Q: What does r2SCAN give for an O atom (neighbours Ga at 1.92 Å (which has 4 O), Zn at 1.95 Å (4 O), Ga at 2.00 Å (5 O), Ga at 2.01 Å (4 O); 2.87 Å from the defect) at an O vacancy (charge 0; the missing O was bonded to 2 Ga; nearest metals Ga at 1.7 Å, Ga at 1.7 Å, Zn at 2.7 Å, Ga at 2.9 Å and Zn at 3.1 Å) in In-Ga-Zn oxide (amorphous, 1:4:1 metal atomic ratio) (remark: such values missed their lab check; a learned potential made the glass)?
A: The C_Q(¹⁷O) is -2.02 MHz and the quadrupolar asymmetry is 0.24.

Task: estimate the LAK on r2SCAN geometries result for an O atom (bonded to 4 In; 3.57 Å from the defect) at an O vacancy (charge 0; the missing O was bonded to 3 In and 1 Zn; nearest metals In at 2.1 Å, Zn at 2.1 Å, In at 2.1 Å, In at 2.4 Å and In at 3.8 Å) in amorphous ternary oxide containing indium and zinc in a mole ratio of 5 to 1 (remark: such values missed their lab check; a learned potential made the glass; it may ionize in a larger cell; the sign means little, as η is near 1).
Answer: C_Q(¹⁷O) -1.03 MHz